| Formula | Case | Functional | Remark | Result |
|---|---|---|---|---|
| silicon (100) surface in the 2×1 reconstruction with one hydrogen atom at each end of every dimer | etch step (*Si)2(*SiH)SnF + HF(g) → (*Si)(*SiH)SnF2 + *SiH (HF breaking the Sn-Si back bond; Sn in place of the reacting Si atom), simulation cell of 1.18 nm² | r2SCAN+rVV10 | this method missed its lab check on barriers | forward barrier from the adsorbed state 1.56 eV; ETS (relative to separated reactants) 0.92 eV; reverse barrier height 1.03 eV |
| amorphous SiO₂ with an OH coverage of 4.1 nm⁻² | etch step (*O)3Si(OH) + COF2(g) → (*O)3SiF + COF(OH)(g) (COF2 replacing OH), initial Si site coordination: 4 O at 1.59/1.61/1.64/1.65 Å, A_cell = 1.45 nm² | ωB97M-V//r2SCAN+rVV10 with a CCSD(T) cluster correction | r2SCAN+rVV10 missed its lab check on barriers; one patch of a glass that a learned potential made; one site of one small amorphous model; the surface is metastable, as it has a lower form | activation energy Ea, referenced to the adsorbed state 1.65 eV; ETS relative to the separated reactants 1.19 eV; reverse activation energy from the adsorbed products 2.28 eV |